DFT results

Crystal; Case; Functional; Remark; Common logarithm of the barrier-crossing frequency per free site, in s⁻¹, from the gas at 1 Torr and 100 °C; Common logarithm of the barrier-crossing frequency per free site, in s⁻¹, from the gas at 1 Torr and 200 °C; Common logarithm of the barrier-crossing frequency per free site, in s⁻¹, from the gas at 1 Torr and 300 °C; Common logarithm of the barrier-crossing frequency per free site, in s⁻¹, from the gas at 1 Torr and 400 °C
α-cristobalite SiO2(101) with 4.9 single silanols per nm²; "reaction O-Fe(C5H5)* + H2S → O-Fe(SH)* + CpH (co-reactant's ligand exchange; following O-H* + FeCp2 → O-Fe(C5H5)* + CpH; the grafted Fe is bonded to one O and one OH of the surface), 1.63 nm² cell"; transition-state theory on RPBE//r2SCAN+rVV10; r2SCAN+rVV10 missed its lab check on barriers; -3.4; -2.3; -1.5; -0.9